First-principles data

Compound  Symmetry  System  Method  Remark  log₁₀ c$_v$ for 50% Ar trapping at 100 °C (c$_v$ in vacancies per host atom)  log₁₀ c$_v$ for 50% Ar trapping at 400 °C (c$_v$ in vacancies per host atom)  log₁₀ c$_v$ for 50% Ar trapping at 800 °C (c$_v$ in vacancies per host atom)
RuO$_2$  P4$_2$/mnm, tetragonal  bound Ar–vacancy pair, with the vacancy on the Ru site,  r²SCAN+rVV10 on rescaled r²SCAN geometries  not checked against measurements; run without spin, though r2SCAN would give the crystal moments; the small cell strains the interstitial, raising its energy  -69.8  -38.7  -24.2